{"formula": "amorphous indium gallium zinc oxide with an atomic ratio of In:Ga:Zn = 1:4:1", "case": "O atom (bonded to 4 Ga; to 3 Ga without the defect; 3.81 Å from the defect) at an O vacancy holding one H (charge -1; as H on metal; the missing O was bonded to 1 In, 1 Ga and 2 Zn; nearest metals Zn at 1.9 Å, Zn at 2.0 Å, Ga at 2.2 Å, In at 2.2 Å and Ga at 3.4 Å)", "xc": "HSE06 on r²SCAN geometries", "remark": "such values missed their lab check; a learned potential made the glass; metals trap two of the electrons, and in HSE06 such forms are almost never as stable as charge +1; includes a lasting rearrangement of the glass", "¹⁷O QCC (C_Q) [MHz]": -4.85}
{"formula": "amorphous Zr2Al2O7", "case": "one Ne atom, at one cell's lowest site, centred 2.55 Å from the nearest atom of the undisturbed glass, closest contact Ne to O 2.59 Å", "xc": "r²SCAN on r²SCAN+rVV10 geometries", "remark": "not checked against measurements; a learned potential made the glass", "solution energy (relative to the free gas, negative if bound) [eV]": 0.27}
{"formula": "Si on Ga's site with added H near the interface of Si3N4 on the polar faces of GaN", "case": "3.3 Å into the GaN from interface 1, the Ga face, (0001), of GaN against Si3N4", "xc": "HISS", "remark": "one site in one model; the passivant doesn't stay bonded at the defect; its depth differs with its charge; the same calculation in HSE06 missed its lab check", "Fermi level position above the GaN VBM where the stable charge state changes between +2 and +1 [eV]": 2.95, "Fermi level position above the GaN VBM where the stable charge state changes between +1 and 0 [eV]": 3.37}
{"formula": "H-covered Ge(001)-2×1", "case": "reaction Si2H6(g) + H* → SiH3* + SiH4(g) (exchange with a surface group; the molecule's Si atom gives one of its own H atoms to the leaving group, and takes the surface's) at a surface Sn atom next to Ge, 2.56 nm² cell", "xc": "transition-state theory on rev-vdW-DF2//r²SCAN+rVV10", "remark": "not checked against measurements", "log10(rate/s⁻¹) per free site from the gas at 1 Torr, 300 °C": -10.4, "log10(rate/s⁻¹) per free site from the gas at 1 Torr, 400 °C": -8.4, "log10(rate/s⁻¹) per free site from the gas at 1 Torr, 500 °C": -7.0, "lg(k/s⁻¹), adsorbed state → TS, at 300 °C": -2.1, "lg(k/s⁻¹), adsorbed state → TS, at 400 °C": 0.1, "lg(k/s⁻¹), adsorbed state → TS, at 500 °C": 1.8}
{"formula": "thermal ALD of Rh on Rh(211) using CpRh(COD) and O2", "case": "doses: 10 Pa for 2 s then 100 Pa for 10 s, with 5 s purges, cod: 1,5-cyclooctadiene", "xc": "a mean-field microkinetic model on rev-vdW-DF2 (worse than guessing on published processes)", "remark": "this model missed its lab check; depends on steps whose barriers are unknown; every site acts as a step edge in the model; the precursor already loosens a ligand as it lands; the model has no sink for the precursor's carbon, so any that stays limits growth; crowding rests on a rough rule; saturation is unsure, as dense layers rebuild the surface; self-limited growth", "net Rh gain per ALD cycle at a substrate temperature of 300 °C [atoms/nm²]": 2.0, "net Rh gain per ALD cycle at a substrate temperature of 400 °C [atoms/nm²]": 1.6}
{"formula": "acetylacetone (enol) adsorbed on fluorinated α-Al2O3(0001), with 5.1 terminal F and 5.1 bridging F per nm²", "case": "undissociated, 0.73 molecules/nm²", "xc": "ωB97M-V//r²SCAN+rVV10", "remark": "not checked against measurements; a bond of the surface opens", "adsorption energy (negative if bound) [eV]": -1.87}
{"formula": "V-O bond breaking by F⁻(aq) in V2O5 modeled as a VO(OH)2-OVO(OH)2 cluster", "case": "3 additional explicit waters, etchant concentration 1 mol/L, via initial coordination of the entering group to the metal", "xc": "ωB97M-V/C-PCM//B3LYP-D4", "remark": "this method missed its lab check; the vibrations don't confirm a saddle; the metal has fewer neighbors than in many solids, so may react far more easily than its film; the metal may hold too few waters; ωB97M-V's barriers on metals are below measured ones; forms with a further bridge, which can be much lower, were left out", "maximum Gibbs energy rise from the reactants or any minimum to a later transition state at 25 °C [kJ mol⁻¹]": 51.2, "log10(k_Eyring/s⁻¹) per bond at 25 °C with 1 mol/L etchant": 3.8}
{"formula": "Si on C's site near the interface of SiO2 on 4H-SiC(1-100)", "case": "5.6 Å into the 4H-SiC from interface 2, at a site bonded to 4 Si", "xc": "HSE06", "remark": "one site in one model; one charge is only metastable; this method missed its lab check", "vertical (+2 → +1) level relative to the valence band maximum of 4H-SiC [eV]": 0.11, "lattice relaxation energy following the vertical +2 → +1 transition [eV]": 0.31, "ΔQ = (Σ m_i ΔR_i²)^½ between charge states +2 and +1 [amu^½ Å]": 1.3}
{"formula": "freestanding (-101)-oriented monoclinic HfO2 (P21/c) thin film with a thickness of 8 cation layers", "case": "adsorbate density 3 HCl/35 Å² on each face", "xc": "r²SCAN on r²SCAN+rVV10 geometries", "remark": "not checked against measurements", "γ_surf (mean of both faces, relative to the crystal and free HCl at 0 K) [J/m²]": -0.16, "energy measured from the monoclinic (P21/c) bulk and a reservoir of free HCl at 0 K [meV per cation]": -44.1}
{"formula": "trigonal NbLiO3", "case": "substitutional platinum impurity at the lithium site", "xc": "HSE06", "remark": "spin-orbit coupling matters here, and is left out; a less sure level; less sure for a partly filled d or f shell; the host's gap is unsure", "(+4/+3) CTL above the VBM [eV]": 0.85, "(+4/+3) CTL below the CBM [eV]": 4.28, "(+3/+1) CTL above the VBM [eV]": 3.32, "(+3/+1) CTL below the CBM [eV]": 1.81, "(+1/−1) CTL above the VBM [eV]": 3.56, "(+1/−1) CTL below the CBM [eV]": 1.57}
{"formula": "(Lu, F) co-doped rutile TiO2 with 1 Lu replacing Ti and 1 F replacing O in 16 formula units", "case": "lowest-energy config. found, zero-stress cell, s.g. Cm, ideal-rutile axes a ≤ b, monodomain, const. strain, 0 K", "xc": "r²SCAN+rVV10 with PBEsol's Born charges and ε∞", "remark": "this method missed its lab check; the rutile cell can't hold a distortion that may lower it; a very soft mode makes the permittivity uncertain along one axis; functionals disagree over twofold along one direction; the cell is polar, so this may be a frozen ferroelectric's response; undoped rutile TiO2 comes out much too soft", "average static dielectric constant": 560, "ε_a(0)": 342, "static permittivity in the b direction": 342, "static relative permittivity along the c axis": 1010}
{"formula": "amorphous Ga-Zn oxide (Ga:Zn = 1:5)", "case": "O atom (bonded to 4 Zn at 1.95 to 2.03 Å), defect-free, quenched sample 5", "xc": "LAK on r²SCAN geometries", "remark": "such values missed their lab check; a learned potential made the glass; the sign means little, as η is near 1", "¹⁷O QCC (C_Q) [MHz]": 1.56}
{"formula": "organosilicate glass (SiCOH) with one methyl group to three Si (modelled as Si30C10O55H30)", "case": "reaction Si-O + H2S → Si-SH + H-O of one molecule with one Si-O bond, at the bond with the lowest transition state found", "xc": "r²SCAN on r²SCAN+rVV10 geometries", "remark": "barely checked against measurements; the glass is a bond-switching model; probably about 0.2 eV too low, to judge by coupled cluster on molecules", "transition-state energy above the molecule's lowest state beside the bond [eV]": 1.65}
{"formula": "reaction SiHCl3* → SiHCl2* + Cl* on Si-terminated CoSi2(111) precovered with 9.0 Cl per nm²", "case": "lateral cell area: 1.12 nm²", "xc": "harmonic transition-state theory on optB88-vdW//rev-vdW-DF2", "remark": "the same calculation in rev-vdW-DF2 missed its lab check on clean surfaces' barriers; the surface itself rearranges; the layer rearranges into a higher form than its reference, and a lower one may exist; the barrier may be too high, as the path starts above the reactants' lowest state; the saddle has no imaginary mode on a rigid slab; may include a further rebuilding of the surface; the saddle is mainly another motion than the bond's breaking", "base-10 logarithm of the per-site reverse rate constant in s⁻¹ at 300 °C and unit coverages": -3.9}
{"formula": "clean Si0.75Ge0.25(001)-2×1, strained to the lattice of Si (−1.0%)", "case": "reaction Te (adatom) + Si (top layer) → Te (top layer) + Si (adatom) (an adatom's exchange into the top layer), 2.36 nm² cell", "xc": "r²SCAN+rVV10", "remark": "not checked against measurements; a bare dimer is flat rather than buckled in some state; one random arrangement of the alloy", "activation energy referenced to an intermediate [eV]": 1.97, "reverse activation energy [eV]": 1.03}
{"formula": "wurtzite AlN", "sg": "P6_3mc", "case": "substitutional gallium impurity at the aluminum site paired with a nitrogen-site vacancy, charge +2, spin 1/2, about Cs symmetry, nucleus: Al with 4 N at 1.87 to 1.92 Å, 6.35 Å from the atom with the most spin, mean of 2 alike", "xc": "DD-PBE0 on HSE06 geometries", "remark": "rough, as it's sensitive to the k-mesh; the isotropic part lacks core polarization", "isotropic hyperfine parameter a for ²⁷Al [MHz]": 8.75, "b(²⁷Al) = (A_∥ − A_iso)/2 [MHz]": 0.46}
{"formula": "reaction of adsorbed Ta(CH3)3Cl2 with adsorbed H to form adsorbed Ta(CH3)3Cl and HCl on the N-terminated (10-11) surface of ε-TaN", "xc": "RPBE//rev-vdW-DF2", "remark": "a much lower path may exist; only an estimate, as no saddle converged; a reactant or product has no intact minimum", "activation energy relative to the separately adsorbed reactants [eV]": 2.58}
{"formula": "pre-reaction complex of the gas-phase insertion MoBr4 + SiCl2 → Mo(SiBrCl2)Br3", "case": "spin triplet", "xc": "ωB97M-V//ωB97X-D3(BJ)", "remark": "not checked against measurements", "298 K enthalpy referenced to the isolated reactants [kJ mol⁻¹]": -31.5}
{"formula": "amorphous Ta50C25N25 with one added Bi atom", "case": "atom relaxed after insertion at the largest voids, unweighted mean over sites", "xc": "r²SCAN", "remark": "this method missed its lab check; a learned potential made the glass; other atoms move most in some hops; single hops understate the barrier to diffusion", "smallest single-jump activation barrier [eV]": 3.58}
{"formula": "the gas-phase dissociative ionization e⁻ + CrOF4 → CrF4⁺ + O + 2 e⁻", "xc": "CCSD(T)//ωB97X-D3(BJ)", "remark": "not checked against measurements; some of this molecule's thresholds have a large triples correction", "minimum energy thermochemically required for the reaction at 0 K [eV]": 14.03}
{"formula": "alpha-quartz SiO2", "case": "substitutional hafnium impurity at the silicon site paired with a substitutional zirconium impurity at the silicon site, charge -1, spin 1/2, about C1 symmetry, nucleus: Si with 4 O at 1.58 to 1.63 Å, 5.16 Å from the atom with the most spin", "xc": "DD-PBE0 on HSE06 geometries", "remark": "a lower, rearranged state exists", "∫(ρ↑ − ρ↓) dV over the atom's Voronoi cell [electrons]": 0.004}
{"formula": "reaction Hf(cyclo[CCHCHCHCH])Cp(NH)Cl* → Hf(cyclo[CCHCHCHCH])(NH)Cl* + (Cp)* on Hf/N-terminated HfN(100)", "xc": "RPBE//rev-vdW-DF2", "E_a from the adsorbed reactant [eV]": 1.82}
{"formula": "amorphous indium gallium zinc oxide with an atomic ratio of In:Ga:Zn = 1:3:2", "case": "In atom (with a share of the trapped electrons; neighbours O at 2.10, 2.21, 2.23 and 2.56 Å; nearest metal Zn at 2.57 Å; 2.73 Å from the defect) at interstitial H (charge -1; as a hydroxyl; nearest metals Zn at 2.4 Å, Zn at 2.4 Å, Zn at 2.4 Å, Ga at 2.6 Å and In at 2.7 Å)", "xc": "HSE06 on r²SCAN geometries", "remark": "such values missed their lab check, which had only other elements; a learned potential made the glass; metals trap two of the electrons, and in HSE06 such forms are almost never as stable as charge +1; includes a lasting rearrangement of the glass", "quadrupole coupling constant C_Q of ¹¹⁵In [MHz]": -451, "η (EFG)": 0.17}
{"formula": "Al2O3/Al0.25Ga0.75N(0001) with O_N near the interface", "case": "3.6 Å into the Al0.25Ga0.75N from its (0001) gallium-face interface with Al2O3 (interface 1)", "xc": "HISS", "remark": "one site in one model; a metastable level in HSE06; the same calculation in HSE06 missed its lab check", "Fermi level position above the Al0.25Ga0.75N VBM where the stable charge state changes between +1 and 0 [eV]": 4.59, "Fermi level position above the Al0.25Ga0.75N VBM where the stable charge state changes between 0 and -1 [eV]": 4.02}